First-principles data

| Formula | Symmetry | System | Theory | Remark | Result |
|---|---|---|---|---|---|
| LaPd2Al2 | P4/nmm, no. 129 | neutral Pd-on-Al antisite (4-fold site), 30-site supercell | r²SCAN | - | density of states within about 0.4 eV of the Fermi level 0.642 states/eV per atom |
| ZrPd4Zn5 | P4/mmm, no. 123 | - | PBEsol | doubtful: the cell is unstable against strain in DFT | elastic constant C11 144.2 GPa; elastic constant C12 170.9 GPa; elastic constant C13 137.9 GPa; elastic constant C33 184.6 GPa; elastic constant C44 86.03 GPa |